DFT results

Crystal, Space group, Theory, Formation energy per atom [eV/atom]
Sr4Si3O10, I4/mmm, HSE06 hybrid DFT, -2.9